DFT results

SrCmVO4 (Aem2)
functional: r2SCAN+U
other spins edge below the valence band top: 1.73 eV
other spins edge above the conduction band bottom: 0.56 eV

CmPoBr (P4/nmm)
functional: r2SCAN+rVV10
other spins edge below the valence band top: 0.34 eV
other spins edge above the conduction band bottom: 0.42 eV

Cu2EuSiS4 (I-42m)
functional: r2SCAN meta-GGA
other spins edge below the valence band top: 0.72 eV
other spins edge above the conduction band bottom: 0.15 eV

Mn2CoO6 (Cmce)
functional: r2SCAN+U+rVV10
other spins edge below the valence band top: 0.11 eV
other spins edge above the conduction band bottom: 0.19 eV

C34H30N2NiO12 (P-1)
functional: r2SCAN+rVV10
other spins edge below the valence band top: 0.25 eV
other spins edge above the conduction band bottom: 0.02 eV

Ni3Rb2F8 (C2/m)
functional: r2SCAN+U
other spins edge below the valence band top: 0.01 eV
other spins edge above the conduction band bottom: 0.21 eV

C16H14CuO6 (P21/c)
functional: r2SCAN+rVV10
other spins edge below the valence band top: 0.32 eV
other spins edge above the conduction band bottom: 2.32 eV

MoCaLiF6 (P42nm)
functional: r2SCAN+U
other spins edge below the valence band top: 2.88 eV
other spins edge above the conduction band bottom: 0.14 eV

RbCr3Te5 (C2/m)
functional: r2SCAN+rVV10
other spins edge below the valence band top: 0.04 eV
other spins edge above the conduction band bottom: 0.07 eV

WAmSrNaO6 (Cm)
functional: r2SCAN meta-GGA
other spins edge below the valence band top: 1.57 eV
other spins edge above the conduction band bottom: 1.62 eV

PuFeCaO6 (P-31c)
functional: r2SCAN+U
other spins edge below the valence band top: 0.32 eV
other spins edge above the conduction band bottom: 0.21 eV

K2Cr2NpS6 (C2/m)
functional: r2SCAN meta-GGA
other spins edge below the valence band top: 0.62 eV
other spins edge above the conduction band bottom: 0.91 eV

K2U2VSe6 (C2/m)
functional: r2SCAN+rVV10
other spins edge below the valence band top: 1.51 eV
other spins edge above the conduction band bottom: 1.11 eV

BaCrP2O8 (P-3)
functional: r2SCAN+U
other spins edge below the valence band top: 0.44 eV
other spins edge above the conduction band bottom: 1.97 eV

double perovskite RhMgLa2O6
functional: r2SCAN meta-GGA
other spins edge below the valence band top: 0.18 eV
other spins edge above the conduction band bottom: 2.31 eV

NaLiPaBr6 (P-31c)
functional: r2SCAN+rVV10
other spins edge below the valence band top: 2.30 eV
other spins edge above the conduction band bottom: 0.37 eV

CoNiMg30O32 (P4/mmm)
functional: r2SCAN+U
other spins edge below the valence band top: 0.07 eV
other spins edge above the conduction band bottom: 0.44 eV

C32H28N4NiO8 (P-1)
functional: r2SCAN+rVV10
other spins edge below the valence band top: 0.34 eV
other spins edge above the conduction band bottom: 0.00 eV

Pu3Li4AsS8 (R-3m)
functional: r2SCAN meta-GGA
other spins edge below the valence band top: 1.22 eV
other spins edge above the conduction band bottom: 0.14 eV

V4TiCoO12 (C2)
functional: r2SCAN+U
other spins edge below the valence band top: 1.13 eV
other spins edge above the conduction band bottom: 0.36 eV

Ce(H2PO2)3·H2O (P-1)
functional: r2SCAN+rVV10
other spins edge below the valence band top: 3.48 eV
other spins edge above the conduction band bottom: 0.85 eV

CrP3O9 (Cc)
functional: r2SCAN+U
other spins edge below the valence band top: 0.97 eV
other spins edge above the conduction band bottom: 0.85 eV

NpBi2O6 (Pnnm)
functional: r2SCAN+U
other spins edge below the valence band top: 0.00 eV
other spins edge above the conduction band bottom: 0.24 eV

VZnTl2F6 (Fm-3m)
functional: r2SCAN+U
other spins edge below the valence band top: 2.80 eV
other spins edge above the conduction band bottom: 0.15 eV

C14H16N6NiO4S2 (P-1)
functional: r2SCAN+rVV10
other spins edge below the valence band top: 0.07 eV
other spins edge above the conduction band bottom: 0.00 eV

MgMn4O8 (R-3m)
functional: r2SCAN+U
other spins edge below the valence band top: 1.58 eV
other spins edge above the conduction band bottom: 0.52 eV

CrAsS (P213)
functional: r2SCAN meta-GGA
other spins edge below the valence band top: 0.01 eV
other spins edge above the conduction band bottom: 0.24 eV

Ba2NpO10P2 (C2/m)
functional: r2SCAN+U
other spins edge below the valence band top: 0.04 eV
other spins edge above the conduction band bottom: 0.44 eV

NbCrAlO6 (P42nm)
functional: r2SCAN+U
other spins edge below the valence band top: 0.18 eV
other spins edge above the conduction band bottom: 1.68 eV

CoK6F8 (R-3m)
functional: r2SCAN+U
other spins edge below the valence band top: 0.89 eV
other spins edge above the conduction band bottom: 0.07 eV

Mn5Co3O16 (Cm)
functional: r2SCAN+U
other spins edge below the valence band top: 0.17 eV
other spins edge above the conduction band bottom: 0.05 eV

MoNa3Cl6 (P-31c)
functional: r2SCAN+U+rVV10
other spins edge below the valence band top: 1.01 eV
other spins edge above the conduction band bottom: 0.42 eV